Calculated properties

Task: estimate the r2SCAN+rVV10//rev-vdW-DF2 result for MoH2(a) → MoH(a) + H(a) on the Si-terminated (112) face of the tetragonal polymorph of MoSi2 (remark: this method puts whole depositions too far uphill).
Answer: reaction energy with each species adsorbed separately -0.08 eV

Q: What does B3LYP-D4/C-PCM give for the first intermediate formed when aqueous HCl cleaves the Si-N bond of the silicon nitride model cluster SiF3-NHSiH3 (3 further explicit waters, etchant at 1 mol/L, its parts already together, associative path; at this point: adduct)?
A: The Si-N bond distance (bond to the leaving group) is 1.723 Å, the new Si–O bond length is 1.935 Å and the angle θ between the newly formed bond and the bond to the leaving group (LG) is 88 °.

Task: estimate the RPBE on r2SCAN+rVV10 geometries result for a shorted capacitor of tetragonal (P4mm) PbTiO3 (001) between SrO-ended SrRuO3(001) electrodes (17 cation planes thick, ending in TiO2, cubic perovskite SrRuO3 strained to fit the film, abrupt single-domain model, with Hf in place of all the outermost cations at its top interface) (remark: not checked against measurements).
Answer: energy of the up-polarized state relative to the down-polarized state 0.38 J/m2

Task: estimate the r2SCAN-D4//ωB97X-D3(BJ) result for the gas-phase dissociative electron attachment e⁻ + TaEtCl → TaEt⁻ + Cl (remark: not checked against measurements; a ground state's spin is unsure).
Answer: thermodynamic energy threshold E_thr at 0 K 4.76 eV

Task: estimate the PBEsol result for a Be atom occupying a Ni lattice site in MnP-type nickel monosilicide in Pnma, #62 (remark: not checked against measurements).
Answer: minimum principal component of the elastic dipole tensor (positive = expansive) -1.7 eV, second-largest principal component of the elastic dipole tensor (positive if the defect expands the lattice) 0.3 eV and highest principal component of the elastic dipole tensor, P_max (positive for expansion of the host) 2.0 eV

Task: estimate the RPBE//rev-vdW-DF2 result for the reaction W(C2H5)F* → W(C2H5)* + F* on W(110) (remark: this method puts whole depositions too far uphill).
Answer: reaction energy with each species adsorbed separately 1.02 eV

Task: estimate the rev-vdW-DF2 result for the dissociation of adsorbed TiI4 into adsorbed TiI3 and I on the Si/Ti-terminated Ti5Si3(0001) surface (remark: this method missed its lab check; the program warned about an electronic state; the barrier may be far too high, as the path may not begin at the reactant's lowest pose; it probably has a faster way to split).
Answer: ETS − EIS, with the adsorbed reactant as initial state 0.79 eV and transition-state energy relative to the gas-phase reactant -2.85 eV

Task: estimate the LAK on r2SCAN geometries result for an O atom (bonded to 2 Ga and 1 Zn at 1.85 to 1.90 Å) in a-In–Ga–Zn–O with cation ratio In:Ga:Zn = 1:2:1 (quenched sample no. 4, free of defects) (remark: such values missed their lab check; a learned potential made the glass).
Answer: ¹⁷O quadrupolar coupling constant C_Q 5.23 MHz

Task: estimate the r2SCAN result for an O vacancy holding one H (charge 0; as H on metal; the missing O was bonded to 3 Ga; nearest metals Ga at 1.2 Å, Ga at 1.8 Å, Ga at 2.5 Å, Ga at 3.1 Å and Ga at 3.2 Å) in Ga2O3 with an amorphous structure (remark: not checked against measurements; a learned potential made the glass; this form is never the stable one in HSE06).
Answer: second-moment width √M2 of the full In, Ga and H ESR hyperfine envelope 93.3 mT, second-moment width √M2 of the full In, Ga and H ESR hyperfine envelope omitting the nucleus with the largest share of M2 16.3 mT and spin-density participation ratio normalised to a cell of about 180 atoms 0.034

Q: What does RPBE//r2SCAN+rVV10 give for the reaction Si2H6(g) → SiH3* + SiH3* (dissociative adsorption) at the two atoms of one dimer (bare Si and bare Si) on otherwise H-covered Si(001)-2×1, with one Ge atom in the nearest like top site that isn't bonded to the site (2.36 nm² cell) (remark: not checked against measurements)?
A: The E_ads before reaction (negative = bound) is 0.17 eV and the product energy referenced to the separated reactants is -1.89 eV.

Task: estimate the HSE06-D3//r2SCAN+rVV10 result for CF2 adsorbed on bare rutile TiO2(110) (coverage 0.87 per nm², intact) (remark: not checked against measurements; depends on the slab's thickness).
Answer: E_slab+ads − E_slab − E_ads,free -1.63 eV

Task: estimate the a collision-limit estimate on ωB97M-V//PBE0-D3(BJ) result for the gas-phase reaction Zn(hmds)2 → Zn(hmds) + hmds (hmds: bis(trimethylsilyl)amido) (remark: not checked against measurements).
Answer: upper-limit estimate of log10(k∞ / s⁻¹) at T = 200 °C -23.4, upper-limit estimate of log10(k∞ / s⁻¹) at T = 300 °C -15.6 and upper-limit estimate of log10(k∞ / s⁻¹) at T = 400 °C -10.1

Q: What does rev-vdW-DF2//r2SCAN+rVV10 give for the etch reaction InF3(s) + 3 H2(g) → InH3(g) + 3 HF(g) of InF3 bulk in R-3c (remark: only r2SCAN+rVV10 has a lab check's verdict)?
A: The overall ΔE per removed atom is 4.19 eV.

Q: What does rev-vdW-DF2 give for surface-bound AlClF2 on aluminum-terminated Al3Ti(110)?
A: The nearest-neighbour Al_ads–Ti_surf distance is 2.75 Å, the nearest-neighbor distance from adsorbate Al to surface Al is 2.81 Å, the nearest-neighbour F_ads–Al_surf distance is 1.91 Å, the aluminum–chlorine bond length in the adsorbate is 2.15 Å and the aluminum–fluorine bond length in the adsorbate is 1.84 Å.

Task: estimate the a collision-limit estimate on r2SCAN-D4//PBE0-D3(BJ) result for the gas-phase reaction BH2F → BHF + H (remark: not checked against measurements).
Answer: upper-limit estimate of log10(k∞ / s⁻¹) at T = 200 °C -29.0, upper-limit estimate of log10(k∞ / s⁻¹) at T = 300 °C -21.0 and upper-limit estimate of log10(k∞ / s⁻¹) at T = 400 °C -15.3

Q: What does r2SCAN on r2SCAN+rVV10 geometries give for the reaction Si-CH3 + CH3OH → Si-OCH3 + CH4 of one molecule with one Si-CH3 bond in organosilicate glass (SiCOH) with two methyl groups to three Si (modelled as Si27C18O45H54) (at one 1.83 Å bond picked for a low transition state, with the attacked Si bonded to 3 O and 1 C, and the leaving C to 3 H and 1 Si at angles of 111°, 111° and 111° to the bond) (remark: the same calculation in r2SCAN+rVV10 missed its lab check on reaction energies; the glass is a bond-switching model)?
A: The final-state energy relative to the free reactant molecule and pristine glass (by-product in the gas phase, negative if exoergic) is -1.17 eV.

Q: What does RPBE give for a Ge DB backed by three O atoms near the Ge(001)/GeO2 interface (3.7 Å into the amorphous GeO2 from interface 2, total charge 0, reaction: Ge-H + H2O → Ge-OH + H2) (remark: one path at one site in one model; the products have a lower arrangement; not checked against measurements)?
A: The product-state energy referenced to the isolated neutral passivated defect and gaseous H2O is 0.72 eV.

Q: What does DD-RSH-CAM give for interstitial Mo in cubic SrTiO3 in Pm-3m (remark: a lower state may be missing; a further charge may be stable; this method missed its lab check)?
A: The most positive thermodynamically stable charge state is 6 e and the lowest stable defect charge state is 0.00 e.

Q: What does r2SCAN+rVV10 give for a single Ir atom adsorbed on clean NiAl(110) (without surface reaction) (remark: this method missed its lab check)?
A: The adatom adsorption energy vs. free atom, sign chosen so that positive means bound is 5.70 eV.

Task: estimate the PBEsol ΔSCF on r2SCAN+rVV10 geometries result for a surface Hf atom (bonded to 6 O, and to N of the adsorbate; 0.9 Å below the adsorbate-free surface's top heavy atom) beside the adsorbed product of the step O-H* + O-Hf(NEtMe)3* → (O)2Hf(NEtMe)2* + HNEtMe (earlier: Hf(NEtMe)4 binds at O-H and loses NEtMe as HNEtMe) on OH-terminated m-HfO2(001) (7.6 bridging OH nm⁻²) (at a coverage of 0.95/nm²) (remark: its lab check passed, but had no case like this; its calibration, in a metal, may not carry over; the product may have lower forms; less sure for a transition metal in a compound).
Answer: Hf 4f7/2 BE (vs. E_vac of the adsorbate-free surface, one-point calibration to experiment) 20.94 eV

Q: What does ωB97M-V//ωB97X-D3(BJ) give for the gas-phase dissociative ionization e⁻ + TaOF3 → TaF3⁺ + O + 2 e⁻ (remark: not checked against measurements)?
A: The thermodynamic energy threshold E_thr at 0 K is 16.06 eV.

Q: What does PBEsol ΔSCF on r2SCAN+rVV10 geometries give for an F atom (bonded to Al and Ru of the surface) of reacted SiF4 (split into F3Si (on Ru) and F (on Al and Ru)) on clean (110) surface of RuAl (at a coverage of 1.00/nm²) (remark: not checked against measurements; other products may be lower)?
A: The BE(F 1s) + Φ(adsorbate-free surface) − BE(F 1s, F bonded to Si in SiF4 gas) is -5.43 eV.

Task: estimate the RPBE ΔSCF on r2SCAN+rVV10 geometries result for a C atom (bonded to 2 F and C) of intact adsorbed hexafluorobutadiene on clean (001)-oriented C54 TiSi2 surface (at a coverage of 0.64/nm²) (remark: not checked against measurements; the thin slab distorts; the surface is metastable, as it has a lower form; at best metastable, as a reacted form is lower).
Answer: C 1s core-level shift (CLS) referenced to C with 2 F and one C as neighbors in the free C4F6 molecule, with the surface's pre-adsorption work function added -3.18 eV

Task: estimate the HSE06 ΔSCF on r2SCAN geometries result for an O atom (neighbours Zn at 2.09 Å (which has 5 O), Ga at 2.11 Å (5 O), In at 2.14 Å (5 O), In at 2.18 Å (5 O)) in InGaZnO4 with an amorphous structure (quenched sample no. 2, free of defects) (remark: not checked against measurements; a learned potential made the glass).
Answer: O 1s XPS binding energy shift vs. the mean over O atoms in the defect-free film -0.37 eV